HSE12s run on orthorhombic W₃VCN in #44, (010)-plane biaxial strain: +1.5% finished: density of states within about 0.2 eV of the Fermi level = 0.249 states/eV per atom, energy relative to the unstrained cell = 12.68 meV/atom, mean in-plane stress, positive in tension = 11.44 GPa
PBEsol run on hexagonal magnesium boronitride in #176 finished: hole mass (harmonic mean over directions) = 1.969 m_e, shear modulus (Hill average) = 90.58 GPa, Young's modulus (Hill average) = 222.6 GPa, energy relative to the P4/mmm structure = -55.12 meV/atom, Poisson's ratio (Hill average) = 0.229
PBEsol run on monoclinic Cd₄SSe₃ in #6, (001)-plane biaxial strain: +1.6% (remark: without LO-TO splitting) finished: highest zone-center phonon frequency = 257 cm⁻¹
PBEsol run on NaLiSe in P4/nmm (remark: without LO-TO splitting) finished: highest zone-center phonon frequency = 405 cm⁻¹
HSE06 run on monoclinic Cd₂HgZnS₄ in #8 finished: density = 5.329 g/cm³, mean distance to the nearest neighbour = 2.451 Å, lattice constant a = 13.56 Å, lattice constant b = 4.075 Å, lattice constant c = 7.083 Å, β of the conventional cell = 99.86 °
HSE03 run on tetragonal Sc₄Zr₂ZnGaC₂ in #139 finished: bulk modulus = 118 GPa
HSE06 run on orthorhombic cadmium metavanadate in #38 finished: calculated smallest direct gap = 3.445 eV
SevenNet-0 (machine-learned potential) run on hexagonal RbBrF₂ in #194, (0001)-plane biaxial strain: -2% finished: volume = 27 Å³ per atom
PBEsol run on Li3ClI2 in Imm2, +0.75% biaxial strain in the (001) plane finished: volume = 27 Å³ per atom
r²SCAN run on rhombohedral Cd₃HgTe₄ in #160, at a pressure of 0.5 GPa finished: calculated smallest direct gap = 0.561 eV [experiment: Cd0.75Hg0.25Te (alloy, F-43m): optical gap 1.03 eV (film, electrodeposited, annealed at 300 C, optical absorption)]
SevenNet-l3i5 (machine-learned potential) run on tetragonal Fe₂Pd₃Cu in #123 finished: bulk modulus = 247 GPa
PBEsol run on tetragonal AuSbO₄ in #82 finished: mean electron effective mass = 0.49 electron masses
r²SCAN run on triclinic Mg₂Hg₄Te₃Se₃ in #1 finished: formation energy = -0.5 eV per atom
r²SCAN run on Ba2NF in R-3m finished: lowest optical phonon at the zone centre (negative if imaginary) = 53.94 cm⁻¹
rVV10 run on trigonal Cd₂Al₂Se₅ in #164 finished: volume = 25 Å³ per atom
r²SCAN run on trigonal CaAg₂Se₂ in #164 (remark: doubtful) finished: mean electronic relative permittivity = 7.257, long-wavelength refractive index (mean over directions) = 2.694